Simulation summary

Q: What does DFT-r2SCAN give for Cu in Fm-3m (in shear on (110) along [1-10], other stresses relaxed)?
A: The interatomic distance of the Cu-Cu neighbours stretched most by the load at 0% strain in shear is 2.527 Å, the interatomic distance of the Cu-Cu neighbours stretched most by the load at 1.4% strain in shear is 2.536 Å, the interatomic distance of the Cu-Cu neighbours stretched most by the load at 3.5% strain in shear is 2.551 Å, the interatomic distance of the Cu-Cu neighbours stretched most by the load at 7% strain in shear is 2.579 Å, the interatomic distance of the Cu-Cu neighbours stretched most by the load at 10.5% strain in shear is 2.610 Å and the interatomic distance of the Cu-Cu neighbours stretched most by the load at 12.2% strain in shear is 2.626 Å.